Computed values

When a surface O atom (bonded to 4 La; 1.1 Å below the adsorbate-free surface's top heavy atom) beside reacted SiH2I2 (split into H2ISi (on La and O) and I (on La)) on bare hexagonal La2O3(0001) (coverage 0.83 per nm²) is calculated with r²SCAN+rVV10 (remark: other products may be lower), the distance from O to its nearest bonded La neighbour is 2.35 Å and the longest O–La bond length is 2.42 Å.